Within DFT (PBEsol), a random distribution of rhodium vacancies in RhAl (Pm-3m, No. 221) (11.8 per 100 lattice sites, or 24% of the Rh sites) is found to have a typical nearest-neighbor distance d(Rh–Rh) of 2.90 Å, a typical shortest Rh–Al distance for each Rh atom of 2.52 Å and a typical nearest-neighbor distance d(Al–Al) of 2.85 Å. A random distribution of rhodium vacancies in RhSi (Pnma, No. 62) (12.0 per 100 lattice sites, or 24% of the Rh sites) was studied in DFT (PBEsol), where its typical nearest-neighbor distance d(Rh–Rh) equals 2.84 Å, its typical shortest Rh–Si distance for each Rh atom equals 2.37 Å and its typical nearest-neighbor distance d(Si–Si) equals 2.62 Å.